Calculated properties

According to r2SCAN+U, SrLaCrO4 (space group I4mm) (at 300 K) has a frequency below which phonons contribute 50% of κ$_L$ in 100 nm grains of 103 cm⁻¹ and a frequency below which phonons contribute 90% of κ$_L$ in 100 nm grains of 379 cm⁻¹.
At the r2SCAN+rVV10 level, TiOF2 (space group C2221) (at 300 K) shows a frequency below which phonons contribute 50% of κ$_L$ in 100 nm grains of 85 cm⁻¹ and a frequency below which phonons contribute 90% of κ$_L$ in 100 nm grains of 522 cm⁻¹.
According to r2SCAN+U+rVV10, Cs3Mo2Cl9 (space group P63/mmc) (at 300 K) has a frequency below which phonons contribute 50% of κ$_L$ in 100 nm grains of 28 cm⁻¹ and a frequency below which phonons contribute 90% of κ$_L$ in 100 nm grains of 62 cm⁻¹.
At the r2SCAN level, Sc5Ge4 (space group Pnma) (at 600 K) shows a frequency below which phonons contribute 50% of κ$_L$ in 100 nm grains of 62 cm⁻¹ and a frequency below which phonons contribute 90% of κ$_L$ in 100 nm grains of 145 cm⁻¹.